DFT results

- bare Ta(110), surface Ta atom (bonded to 10 Ta, and to O of the adsorbate; level with the adsorbate-free surface's top heavy atom; one of 2 alike) beside reacted MeOH (split into CH3O (on Ta) and H (on Ta)), coverage 0.81 per nm²: r²SCAN+rVV10 (remark: other products may be lower) shortest bond length Ta-Ta 2.79 Å, longest bond length Ta-Ta 3.30 Å, bond length Ta-O (to the adsorbate) 2.21 Å